Simulation summary

When TlGaSe2 in I4/mcm is calculated with AMSET (on r²SCAN's bands), the electron mobility in the photodiode is 26.8 cm² V⁻¹ s⁻¹ and the hole mobility in the photodiode is 13.0 cm² V⁻¹ s⁻¹. We ran AMSET (on r²SCAN's bands) on Ge$_4$SiTe$_6$ in Cc and found that its electron mobility in the photodiode is 29.8 cm² V⁻¹ s⁻¹ and its hole mobility in the photodiode is 8.9 cm² V⁻¹ s⁻¹. We ran AMSET (on HSE06's bands) on ScSbTe$_3$ in R3m and found that its electron mobility in the photodiode is 91.2 cm² V⁻¹ s⁻¹ and its hole mobility in the photodiode is 124.9 cm² V⁻¹ s⁻¹. When chalcostibite-type copper antimony diselenide is calculated with AMSET (on r²SCAN's bands), the electron mobility in the photodiode is 55.5 cm² V⁻¹ s⁻¹ and the hole mobility in the photodiode is 10.0 cm² V⁻¹ s⁻¹. We ran AMSET (on r²SCAN's bands) on ordered Sr$_{0.8}$Ca$_{0.2}$O in I4/m (wavelength: 193, thickness: 2000, diameter: 50, bias: 3, gap: HSE06, bands: semilocal) and found that its electron mobility in the photodiode is 37.7 cm² V⁻¹ s⁻¹ and its hole mobility in the photodiode is 6.0 cm² V⁻¹ s⁻¹. We ran AMSET (on r²SCAN's bands) on BaSrCe2O6 in Pmc21 (wavelength: 248, thickness: 2000, diameter: 50, bias: 3, gap: HSE06, bands: semilocal) and found that its electron mobility in the photodiode is 0.2 cm² V⁻¹ s⁻¹ and its hole mobility in the photodiode is 5.4 cm² V⁻¹ s⁻¹. When Mg2ZnO3 in Immm (wavelength: 193, thickness: 1200, diameter: 40, bias: 3, gap: HSE06, bands: semilocal) is calculated with AMSET (on r²SCAN's bands), the electron mobility in the photodiode is 180.8 cm² V⁻¹ s⁻¹ and the hole mobility in the photodiode is 12.4 cm² V⁻¹ s⁻¹. We ran AMSET (on r²SCAN's bands) on Bi2W2O9 in Pbcn and found that its electron mobility in the photodiode is 11.8 cm² V⁻¹ s⁻¹ and its hole mobility in the photodiode is 2.3 cm² V⁻¹ s⁻¹. When zinc carbodiimide (ZnCN$_2$) in R$\bar{3}$m is calculated with AMSET (on r²SCAN's bands), the electron mobility in the photodiode is 19.0 cm² V⁻¹ s⁻¹ and the hole mobility in the photodiode is 11.1 cm² V⁻¹ s⁻¹. When defect chalcopyrite In$_2$HgTe$_4$ is calculated with AMSET (on r²SCAN's bands), the electron mobility in the photodiode is 588.5 cm² V⁻¹ s⁻¹ and the hole mobility in the photodiode is 94.4 cm² V⁻¹ s⁻¹. We ran AMSET (on r²SCAN's bands) on trisodium orthovanadate (Na$_3$VO$_4$) in Pmn2$_1$ and found that its electron mobility in the photodiode is 0.3 cm² V⁻¹ s⁻¹ and its hole mobility in the photodiode is 0.2 cm² V⁻¹ s⁻¹. We ran AMSET (on r²SCAN's bands) on ZnBa$_2$Ge$_2$OS$_6$ in P$\bar{4}$2$_1$m (wavelength: 400, thickness: 2000, diameter: 80, bias: 5, gap: HSE06, bands: semilocal) and found that its electron mobility in the photodiode is 67.7 cm² V⁻¹ s⁻¹ and its hole mobility in the photodiode is 2.3 cm² V⁻¹ s⁻¹. We ran AMSET (on r²SCAN's bands) on HgIn2O4 in Fd-3m (wavelength: 520, thickness: 2000, diameter: 50, bias: 3, gap: HSE06, bands: semilocal, hole mobility: 20) (remark: with an input set by hand) and found that its electron mobility in the photodiode is 293.3 cm² V⁻¹ s⁻¹. We ran AMSET (on r²SCAN's bands) on θ-aluminum(III) oxide in C2/m and found that its electron mobility in the photodiode is 233.8 cm² V⁻¹ s⁻¹ and its hole mobility in the photodiode is 12.4 cm² V⁻¹ s⁻¹. We ran AMSET (on r²SCAN's bands) on HfCuKS$_3$ in Cmcm and found that its electron mobility in the photodiode is 11.0 cm² V⁻¹ s⁻¹ and its hole mobility in the photodiode is 13.8 cm² V⁻¹ s⁻¹. When KGe$_2$N$_3$ in Cmc2$_1$ is calculated with AMSET (on r²SCAN's bands), the electron mobility in the photodiode is 370.6 cm² V⁻¹ s⁻¹ and the hole mobility in the photodiode is 26.7 cm² V⁻¹ s⁻¹. When PbS2 in R-3m is calculated with AMSET (on r²SCAN's bands), the electron mobility in the photodiode is 125.6 cm² V⁻¹ s⁻¹ and the hole mobility in the photodiode is 16.8 cm² V⁻¹ s⁻¹. When BaZn2O3 in Immm is calculated with AMSET (on r²SCAN's bands), the electron mobility in the photodiode is 79.5 cm² V⁻¹ s⁻¹ and the hole mobility in the photodiode is 12.5 cm² V⁻¹ s⁻¹. When HgCd2Te2Se in Cmc21 is calculated with AMSET (on HSE06's bands), the electron mobility in the photodiode is 678.4 cm² V⁻¹ s⁻¹ and the hole mobility in the photodiode is 27.3 cm² V⁻¹ s⁻¹. We ran AMSET (on r²SCAN's bands) on Na4CdO3 in Cc and found that its electron mobility in the photodiode is 46.0 cm² V⁻¹ s⁻¹ and its hole mobility in the photodiode is 0.9 cm² V⁻¹ s⁻¹. When Ca1 N2 Sn1 in Pna21 is calculated with AMSET (on r²SCAN's bands), the electron mobility in the photodiode is 204.2 cm² V⁻¹ s⁻¹ and the hole mobility in the photodiode is 9.6 cm² V⁻¹ s⁻¹. We ran AMSET (on r²SCAN's bands) on sodium metaborate (NaBO$_2$) in R$\bar{3}$c and found that its electron mobility in the photodiode is 12.7 cm² V⁻¹ s⁻¹ and its hole mobility in the photodiode is 2.1 cm² V⁻¹ s⁻¹. We ran AMSET (on r²SCAN's bands) on Ga$_2$SrTe$_4$ in Cccm and found that its electron mobility in the photodiode is 152.3 cm² V⁻¹ s⁻¹ and its hole mobility in the photodiode is 39.2 cm² V⁻¹ s⁻¹. We ran AMSET (on r²SCAN's bands) on beta-gallium monoselenide in P6$_3$/mmc and found that its electron mobility in the photodiode is 192.4 cm² V⁻¹ s⁻¹ and its hole mobility in the photodiode is 104.1 cm² V⁻¹ s⁻¹.